Calculated properties

When Ba3Mg3In2Ga (space group P-62m) is calculated with GGA-PBEsol, the bulk modulus K is 29 GPa.